r2SCAN+rVV10 predicts that one NO molecule in densified amorphous SiO2 (at one cell's lowest site, centred 2.96 Å from the nearest atom of the undisturbed glass, closest contact N to O 2.88 Å, at rest) (remark: the glass is a bond-switching model; the search can miss sites where the gas takes an electron or reacts) has a net molecular charge (Bader) of -0.02 e, a fraction of the free-molecule spin retained on the molecule of 0.99, a molecular bond length of 1.163 Å, a displacement of the most displaced atom of the amorphous host of 0.04 Å and a ΔE_strain of the amorphous host of 0.01 eV.